Relaxed structures from a DFT study of N on O's site next to Zr on La's site in La2O3 (P-3m1); on the O site with 4 La at 2.37 to 2.45 Å

They can include metastable forms, forms that only their symmetry keeps from distorting, and reference structures, such as a clean host or a free molecule. Many lattices were held, and may come from another functional. Learned potentials proposed many of the starting structures, and made any amorphous part.

A supercell with the defect (47 La, 1 N, 71 O and 1 Zr atoms), relaxed in r2SCAN:
120
Lattice="0 13.6321 0 11.8057 -6.816 0 0 -6.816 -12.254" pbc="T T T"
O 3.994 -6.794 -12.228
O 11.747 0.022 -12.227
O 1.969 3.339 -12.205
La 11.787 -11.355 -10.725
La 9.848 -7.965 -10.74
La 5.908 -7.94 -10.738
La 3.953 -4.539 -10.725
La 7.876 -4.541 -10.739
La 1.969 -1.146 -10.724
La 5.893 -1.148 -10.741
La 9.834 -1.124 -10.737
La 0.024 2.255 -10.724
La 3.914 2.256 -10.725
La 7.867 2.274 -10.74
La 1.968 5.675 -10.729
O 7.872 -9.089 -10.089
O 1.968 -5.686 -10.105
O 5.924 -5.679 -10.063
O 9.835 -5.689 -10.101
O 0.007 -2.264 -10.069
O 3.929 -2.264 -10.069
O 7.871 -2.273 -10.089
O 11.804 -2.269 -10.094
O 5.907 1.127 -10.101
O 9.818 1.137 -10.063
O 3.937 4.549 -10.093
O 1.97 1.102 -10.042
O 11.783 -11.356 -8.302
O 5.903 -7.951 -8.278
O 9.835 -7.976 -8.312
O 3.957 -4.54 -8.303
O 7.858 -4.526 -8.276
O 5.906 -1.16 -8.312
O 9.839 -1.135 -8.278
O 0.019 2.284 -8.302
O 3.917 2.285 -8.302
O 7.883 2.289 -8.278
O 1.967 5.652 -8.286
O 1.969 -1.15 -8.247
La 5.903 -5.677 -7.629
La 9.852 -5.692 -7.641
La 0.015 -2.265 -7.581
La 3.922 -2.265 -7.581
La 7.865 -2.263 -7.638
La 11.8 -2.283 -7.637
La 1.968 1.105 -7.573
La 5.889 1.125 -7.64
La 9.838 1.14 -7.629
La 3.94 4.533 -7.638
La 7.878 4.552 -7.638
La 1.968 7.966 -7.641
O 11.645 -6.729 -6.2
O 1.968 -3.605 -6.194
O 4.096 0.088 -6.201
O 7.897 -6.825 -6.114
O 5.852 -3.375 -6.081
O 9.866 -3.421 -6.106
O 7.843 -0.01 -6.114
O 1.968 3.347 -6.075
O 5.876 3.395 -6.107
O 9.888 3.44 -6.082
O 0.005 6.836 -6.106
O 3.93 6.837 -6.106
La 9.854 -7.929 -4.641
La 11.793 -4.567 -4.637
La 3.906 -4.544 -4.638
La 7.868 -4.54 -4.613
La 5.886 -1.114 -4.642
La 9.84 -1.138 -4.618
La 3.946 2.248 -4.638
La 7.875 2.277 -4.613
La 1.968 5.671 -4.618
La 5.9 5.68 -4.619
La 0.03 9.086 -4.638
O 0.196 -2.161 -4.056
O 3.737 -2.16 -4.055
Zr 1.967 -1.138 -4.105
O 1.967 0.906 -4.054
O 7.863 -2.265 -3.969
O 11.804 -2.284 -3.965
O 9.846 1.14 -3.968
O 3.936 4.532 -3.965
O 7.878 4.551 -3.969
O 5.896 7.956 -3.967
O 9.827 -5.674 -3.936
O 5.913 1.142 -3.938
O 1.969 7.937 -3.934
O 7.868 -4.539 -2.17
O 5.872 -1.16 -2.211
O 9.839 -1.135 -2.171
O 0.037 2.257 -2.201
O 3.898 2.256 -2.203
O 7.874 2.278 -2.17
O 11.8 2.306 -2.202
O 1.968 5.671 -2.178
O 5.902 5.682 -2.171
O 9.868 5.656 -2.211
O 3.941 9.123 -2.201
N 1.966 -1.14 -2.133
La 9.845 -5.687 -1.512
La 3.953 -2.282 -1.452
La 7.861 -2.264 -1.523
La 5.894 1.129 -1.513
La 9.842 1.141 -1.519
La 0.006 4.536 -1.52
La 3.93 4.536 -1.52
La 11.785 4.533 -1.453
La 7.88 4.551 -1.522
La 1.969 7.952 -1.51
La 5.898 7.957 -1.519
La 1.968 1.151 -1.447
O 5.908 -3.398 -0.011
O 9.86 -3.423 -0.002
O 7.838 -0.008 -0.027
O 1.969 3.412 -0.006
O 5.88 3.394 -0.003
O 9.833 3.416 -0.011
O 0.015 6.833 -0.017
O 3.921 6.831 -0.018
O 7.904 6.808 -0.026
